DFT results

| Formula | Space group | System | Theory | Remark | Result |
|---|---|---|---|---|---|
| Cs2PdH2 (cesium palladium hydride) | I4/mmm | - | N12 | - | volume 27.1 Å³ per atom |
| In2BiTe | Cmcm | - | LDA | - | DOS within ~0.2 eV of EF 0.326 states/eV per atom |
| Sc2ZnN (scandium zinc nitride) | Cmcm | - | HISS | - | DOS within ~0.2 eV of EF 0.333 states/eV per atom |
| LaRhGa4SiGe | P4mm | - | rev-vdW-DF2 | doubtful: it includes the strain energy of another functional's geometry | E_f -0.46 eV atom⁻¹ |
| BaFeTeO6 | P312 | neutral Te interstitial, 27-atom cell | r2SCAN+rVV10 | doubtful: the run may have ended in a false, metastable or unconverged electronic or spin state | total spin moment per cell 16 Bohr magnetons |
| Ba2IrBiO6 (barium iridium bismuth oxide) | P-1 | - | HSE06 | doubtful | E_f -1.70 eV atom⁻¹ |
| ScBiRu2O6 | R3 | Al substituting for Sc, 1 in 4 | BLYP | doubtful: the average over energy may be far from the value at the Fermi level itself, and can even change the other way | DOS within ~0.4 eV of EF 0.651 states/eV per atom |
| L12 TiCo3 | Pm-3m | Zr_Ti center, 1 in 8 | PBEsol | doubtful: the cells may be in different spin or electronic states, so their differences needn't come from the stated change | DOS within ~0.4 eV of EF 1.263 states/eV per atom; spin polarization near the Fermi level -40.77 %; total spin moment per cell 18.65 Bohr magnetons; maximum site-projected spin moment 0.964 Bohr magnetons |